Computed values

GdGa2 in P6/mmm, (10-11) surface, 10.8 Å film by DFT-PBEsol → work function Φ 3.95 eV
Ag3Al in P-6m2, (11-20) surface, 8.7 Å film by BLYP (remark: doubtful) → work function Φ 4.02 eV
ScRhCoSi₂(100) slab in I-4m2, 3.8 Å film by optPBE-vdW → work function Φ 4.67 eV
HfTi₂Zn₃(110) slab in P4/mmm, 8.9 Å film by DFT-PBEsol → work function Φ 4.51 eV
Y₄CTe₂(001) slab in C2/m, 14.6 Å film by DFT (LDA) → work function Φ 3.18 eV
zirconium carbosulfide MAX phase(11-20) slab, 8.5 Å film by DFT-r2SCAN → work function Φ 3.12 eV
Pt₃Te₈(0001) slab in R-3, 7.2 Å film by DFT-r2SCAN → work function Φ 4.78 eV
InSn(11-20) slab in P-6m2, 19.4 Å film by HSE12 (remark: doubtful: the cells may differ in a second way, such as a distortion that only some of them made, so their differences needn't come from the stated change) → work function Φ 3.99 eV
TiRuIrAl, (110)-oriented slab, about 11 Å thick by DFT-PBEsol → work function Φ 4.67 eV
Zr6Ti12O in R-3m, (11-20) surface, 9.0 Å film by DFT-PBEsol → work function Φ 3.30 eV
Zr₂IrPtSi₂(100) slab in Pmn2₁, 3.9 Å film by DFT-r2SCAN → work function Φ 4.24 eV
PtCu₃Zn(100) slab in C2/m, 8.2 Å film by vdW-DF-C09 → work function Φ 4.02 eV
NiCu in C2/m, (001) surface, 7.7 Å film by DFT (LDA) → work function Φ 4.60 eV
Mg₆La₂Ge₃(10-10) slab in P-62m, 14.2 Å film by r2SCAN+SOC → work function Φ 3.72 eV
HfZr2Rh3, (001) film, about 15 Å thick (on the ordered crystal's own axes) by OFR2 → work function Φ 3.88 eV
TiHfCN(110) slab in P4/mmm, 4.4 Å film by optB88-vdW → work function Φ 3.09 eV
ScZrZn₃, (010)-oriented slab, about 13 Å thick (on the ordered crystal's own axes), with Lu for the outermost Sc by GAM → work function Φ 2.73 eV
MnFe₂CoNi₂(110) slab in P4/mmm, 3.4 Å film by DFT (LDA) → work function Φ 4.64 eV
Ta₄CoP(101) slab in P4/mcc, 5.7 Å film by r2SCAN+rVV10 → work function Φ 4.23 eV
HfSn₄SSe₉, Sn-site Al (Al_Sn) (site 2 of 4) in a sheet, 12.5% Al by DFT (LDA) (remark: doubtful) → work function Φ 6.22 eV
Nb2BAs in P63/mmc, (11-20) surface, 6.7 Å film by DFT-HSE06 → work function Φ 4.24 eV
TiRu3RhAl3 in P4mm, (110) surface, 4.2 Å film by DFT-PBEsol → work function Φ 4.76 eV
SrIrNiSb2, (100) film, about 11 Å thick (on the ordered crystal's own axes), with Ru for the outermost Ir by DFT-r2SCAN → work function Φ 3.85 eV
TiCoAl(010) slab in Cmcm, 10.4 Å film by MS-PBEl → work function Φ 4.24 eV
La₂PtAl₆Si₄(10-11) slab in R-3m, 10.8 Å film by DFT-r2SCAN → work function Φ 3.54 eV
Rh₂ZnSn₄(10-11) slab in R-3m, 7.4 Å film by DFT-r2SCAN → work function Φ 4.45 eV
KNi₂Sb₂P₂(100) slab in Immm, 15.7 Å film by DFT-PBEsol → work function Φ 3.93 eV
SrRuPF(100) slab in P4/nmm, 8.0 Å film by DFT-HSE06 → work function Φ 3.42 eV
ThAu₂In, (110)-oriented slab, about 12 Å thick, with Pd for the outermost Au by DFT-HSE06 → work function Φ 3.28 eV
Ca2Pt2Ge in Fdd2, (100) surface, 7.3 Å film by r2SCAN+SOC → work function Φ 3.56 eV
Sn4PSe3 in I4/mmm, (100) surface, 14.5 Å film by DFT-r2SCAN → work function Φ 4.31 eV
Pt₅Cu(110) slab in C2/m, 10.7 Å film by HSE12s → work function Φ 5.12 eV